DFT results

At the ωB97M-V//ωB97X-D3(BJ) level, gas-phase ligand exchange between PtF6 and BCl3 to form PtClF5 and BCl2F shows a Eckart tunneling factor at the highest transition state (100 °C) of 1, a Eckart tunneling factor at the highest transition state (200 °C) of 1, a Eckart tunneling factor at the highest transition state (300 °C) of 1 and a Eckart tunneling factor at the highest transition state (400 °C) of 1.
At the ωB97M-V//ωB97X-D3(BJ) level, the gas-phase abstraction Pt(MeCp)(CH3)3 + CF3 → Pt(MeCp)(CH2)(CH3)2 + CHF3 shows a Eckart tunneling factor at the highest transition state (100 °C) of 3.8, a Eckart tunneling factor at the highest transition state (200 °C) of 2.4, a Eckart tunneling factor at the highest transition state (300 °C) of 1.8 and a Eckart tunneling factor at the highest transition state (400 °C) of 1.6.
According to ωB97M-V//ωB97X-D3(BJ), the gas-phase oxidative-addition pathway from IrCl3 + H2O to IrH(OH)Cl3 has a Eckart tunneling factor at the highest transition state (100 °C) of 3, a Eckart tunneling factor at the highest transition state (200 °C) of 1.9, a Eckart tunneling factor at the highest transition state (300 °C) of 1.6 and a Eckart tunneling factor at the highest transition state (400 °C) of 1.4.
At the ωB97M-V//ωB97X-D3(BJ) level, the reaction of RuO(OH)2F2 with H2O to form RuO(OH)3F and HF in the gas phase shows a Eckart tunneling factor at the highest transition state (100 °C) of 1.3, a Eckart tunneling factor at the highest transition state (200 °C) of 1.2, a Eckart tunneling factor at the highest transition state (300 °C) of 1.1 and a Eckart tunneling factor at the highest transition state (400 °C) of 1.1.
According to ωB97M-V//ωB97X-D3(BJ), the gas-phase oxidative addition Pt(acac)2 + CH3OH → PtH(CH3O)(acac)2 (acac: acetylacetonate) has a Eckart tunneling factor at the highest transition state (100 °C) of 3.6, a Eckart tunneling factor at the highest transition state (200 °C) of 2.1, a Eckart tunneling factor at the highest transition state (300 °C) of 1.6 and a Eckart tunneling factor at the highest transition state (400 °C) of 1.4.
According to ωB97M-V//ωB97X-D3(BJ), the gas-phase oxidative addition Rh(C2H4)(acac) + CH3OH → RhH(C2H4)(CH3O)(acac) (acac: acetylacetonate) has a Eckart tunneling factor at the highest transition state (100 °C) of 1.9, a Eckart tunneling factor at the highest transition state (200 °C) of 1.5, a Eckart tunneling factor at the highest transition state (300 °C) of 1.3 and a Eckart tunneling factor at the highest transition state (400 °C) of 1.2.
According to ωB97M-V//ωB97X-D3(BJ), gas-phase protolytic ligand exchange between RuCl4 and (CH3)3CNH2 forming Ru((CH3)3CNH)Cl3 and HCl has a Eckart tunneling factor at the highest transition state (100 °C) of 1.1, a Eckart tunneling factor at the highest transition state (200 °C) of 1.1, a Eckart tunneling factor at the highest transition state (300 °C) of 1.1 and a Eckart tunneling factor at the highest transition state (400 °C) of 1.
At the ωB97M-V//ωB97X-D3(BJ) level, the gas-phase abstraction ScCp2Cl + SiH3 → ScCp2 + SiH3Cl shows a Eckart tunneling factor at the highest transition state (100 °C) of 1, a Eckart tunneling factor at the highest transition state (200 °C) of 1, a Eckart tunneling factor at the highest transition state (300 °C) of 1 and a Eckart tunneling factor at the highest transition state (400 °C) of 1.
At the ωB97M-V//ωB97X-D3(BJ) level, Ta(N(CH3)2)5 + SiH2Cl2 → Ta(N(CH3)2)4(SiHCl2) + HN(CH3)2 (silylation, gas phase) shows a Eckart tunneling factor at the highest transition state (100 °C) of 2.9, a Eckart tunneling factor at the highest transition state (200 °C) of 1.9, a Eckart tunneling factor at the highest transition state (300 °C) of 1.6 and a Eckart tunneling factor at the highest transition state (400 °C) of 1.4.
At the ωB97M-V//ωB97X-D3(BJ) level, the gas-phase ligand exchange HfF4 + SiCl(CH3)3 → HfClF3 + SiF(CH3)3 shows a Eckart tunneling factor at the highest transition state (100 °C) of 1, a Eckart tunneling factor at the highest transition state (200 °C) of 1, a Eckart tunneling factor at the highest transition state (300 °C) of 1 and a Eckart tunneling factor at the highest transition state (400 °C) of 1.
At the ωB97M-V//ωB97X-D3(BJ) level, the gas-phase oxidative-addition pathway from IrCl(CO)2 + CH4 to IrH(CH3)Cl(CO)2 shows a Eckart tunneling factor at the highest transition state (100 °C) of 1.8, a Eckart tunneling factor at the highest transition state (200 °C) of 1.4, a Eckart tunneling factor at the highest transition state (300 °C) of 1.3 and a Eckart tunneling factor at the highest transition state (400 °C) of 1.2.
According to ωB97M-V//ωB97X-D3(BJ), the gas-phase oxidative-addition pathway from Ni(CO)3 + PH3 to NiH(PH2)(CO)3 has a Eckart tunneling factor at the highest transition state (100 °C) of 1.2, a Eckart tunneling factor at the highest transition state (200 °C) of 1.1, a Eckart tunneling factor at the highest transition state (300 °C) of 1.1 and a Eckart tunneling factor at the highest transition state (400 °C) of 1.1.